Simulation summary

InGaZnO$_4$ (amorphous), Zn atom (bonded to 4 O; 3.87 Å from the defect) at an O vacancy holding one H (charge -1; as H on metal; the missing O was bonded to 1 In, 1 Ga and 2 Zn; nearest metals Ga at 1.7 Å, Zn at 2.0 Å, Zn at 2.4 Å, In at 3.1 Å and Ga at 3.2 Å)
functional: HSE06 on r²SCAN geometries
remark: such values missed their lab check; a learned potential made the glass; it may ionize in a larger cell; metals trap two of the electrons, and in HSE06 such forms are almost never as stable as charge +1
⁶⁷Zn quadrupole coupling C_Q (eQV_zz/h): 22.0 MHz